First-principles data

Within mBEEF, the (010) facet of Ti3VC2N2 [C2/m] (6.0 Å thick film) (remark: doubtful: it includes the strain energy of another functional's geometry) is found to have a surface energy of 2.9 J m⁻².
Within N12, the (010) surface of HfNbNiSi2 [C2/m] (5.7 Å film) (remark: doubtful: it includes the strain energy of another functional's geometry) is found to have a surface energy of 2.9 J m⁻².
Within r²SCAN+rVV10, the (001) facet of Ir5Al6 [Immm] (12.7 Å thick film) is found to have a surface energy of 2.2 J m⁻².
The (100) facet of GaAl2AsSb2 [I-4m2] (8.5 Å thick film) was studied in PET-OMAD-S+D3(BJ) (machine-learned potential), where its surface energy equals 0.9 J m⁻².
The (010) facet of tribarium tungstate [C2/m] (9.1 Å thick film) was studied in DFT-PBEsol, where its surface energy equals 0.8 J m⁻².
The (010) facet of MgZn3S4 [Cm] (7.7 Å thick film) was studied in DFT-r2SCAN, where its surface energy equals 0.5 J m⁻².
The (10-10) facet of Hf2Ni4ZnIn [P-3m1] (7.2 Å thick film) was studied in DFT-PBEsol, where its surface energy equals 2.4 J m⁻².
The (100) facet of MoAlSb [I4mm] (6.9 Å thick film) was studied in DFT-r2SCAN, where its surface energy equals 2.1 J m⁻².
Within DFT-HSE06, the (101) surface of LaNbO4 [I41/a] (14.6 Å film) is found to have a surface energy of 0.9 J m⁻².
The (11-20) facet of NaAgCdSe2 [P3m1] (8.7 Å thick film) was studied in rMS-RPBEl (remark: doubtful: it includes the strain energy of another functional's geometry), where its surface energy equals 0.2 J m⁻².
The (010) facet of manganese gallium oxide [C2/m] (7.5 Å thick film) was studied in r²SCAN+rVV10 (remark: not the ground state; doubtful: it includes the strain energy of another functional's geometry), where its surface energy equals 1.5 J m⁻².
The (101) surface of CaY4Pt5 [P4/mmm] (6.8 Å film) was studied in PET-OMAD-S (machine-learned potential), where its surface energy equals 1.4 J m⁻².